crystal  system  functional  remark  result
Si dangling bond (backed by three C) with added S near the interface of nitrided SiO2 on the polar faces of 4H-SiC  nitrided SiO2/4H-SiC interface 1 (Si face, (0001)), 0.7 Å into the 4H-SiC  HISS  one site in one model; a lower structure may be missing; the passivant also bonds to other atoms; its depth differs with its charge; the same calculation in HSE06 missed its lab check  ε(+1/0) − E_VBM, 4H-SiC 0.84 eV
N-containing O vacancy near the Al2O3 interface with the 4H-SiC(0001) face  0.8 Å into a-Al2O3 from interface 1 (a-Al2O3 on Si-face (0001) 4H-SiC)  r²SCAN  one site in one model; includes a wider rearrangement of the stack; the same calculation in HSE06 missed its lab check  ε(0/-1) − E_VBM, 4H-SiC 0.57 eV